DFT results

Within HSE, a defect pair of hafnium-site tin and oxygen-site fluorine in m-hafnium oxide (charge 0, spin 1/2, on the O site with 3 Hf at a mean 2.08 Å, about C1 symmetry, nucleus: O with 3 Hf at 2.09 to 2.20 Å, 2.55 Å from the atom with the most spin) (remark: this charge is never the stable one) is found to have a smallest-magnitude principal value of the ¹⁷O hyperfine tensor of -45.7 MHz, an intermediate-magnitude principal value of the ¹⁷O hyperfine tensor of -45.7 MHz, a ¹⁷O A-tensor eigenvalue of largest magnitude of -73.9 MHz and a core contribution to the ¹⁷O Fermi contact term of 7.02 MHz.

A defect pair of a hafnium vacancy and hafnium-site tungsten in HZO (Pc, no. 7) (polar orthorhombic phase, Hf and Zr in alternate (001) planes, charge -3, spin 1/2, about C1 symmetry, nucleus: O with 1 W at 2.07 Å, 2 Zr at 2.16 to 2.35 Å and 1 Hf at 2.29 Å, 2.07 Å from the atom with the most spin) was studied in HSE, where its smallest-magnitude principal value of the ¹⁷O hyperfine tensor equals 5.15 MHz, its intermediate-magnitude principal value of the ¹⁷O hyperfine tensor equals 6.73 MHz, its ¹⁷O A-tensor eigenvalue of largest magnitude equals -8.66 MHz and its core contribution to the ¹⁷O Fermi contact term equals 2.11 MHz.

Within HSE, a defect pair of aluminum-site calcium and aluminum-site carbon in α-alumina (R-3c, no. 167) (charge +1, spin 1/2, about C1 symmetry, nucleus: O with 3 Al at 1.78 to 1.94 Å, 2.2 Å from the atom with the most spin) (remark: a lower, rearranged state exists) is found to have a smallest-magnitude principal value of the ¹⁷O hyperfine tensor of -25.2 MHz, an intermediate-magnitude principal value of the ¹⁷O hyperfine tensor of -25.4 MHz, a ¹⁷O A-tensor eigenvalue of largest magnitude of -148 MHz and a core contribution to the ¹⁷O Fermi contact term of 33.6 MHz.

A defect pair of interstitial hydrogen and zirconium-site scandium in m-zirconia (charge -1, spin 1/2, about C1 symmetry, nucleus: O with 4 Zr at 2.16 to 2.28 Å, 3.98 Å from the atom with the most spin) was studied in HSE (remark: this charge is never the stable one), where its smallest-magnitude principal value of the ¹⁷O hyperfine tensor equals 1.71 MHz, its intermediate-magnitude principal value of the ¹⁷O hyperfine tensor equals 2.02 MHz, its ¹⁷O A-tensor eigenvalue of largest magnitude equals -6.28 MHz and its core contribution to the ¹⁷O Fermi contact term equals 1.64 MHz.